When a missing O atom next to a missing O atom in cubic yttrium oxide (charge -1, spin 1/2, about C2 symmetry, nucleus: Y with 5 O at 2.28 to 2.31 Å, 3.96 Å from the atom with the most spin, mean of 2 alike) is calculated with HSE06 (remark: hardly checked against measurements for such a metal; the orbital term is left out, and may be large; the isotropic part lacks core polarization), the isotropic part of the ⁸⁹Y hyperfine tensor is -39.1 MHz and the anisotropic ⁸⁹Y hyperfine parameter b (A∥ = a + 2b) is -2.08 MHz.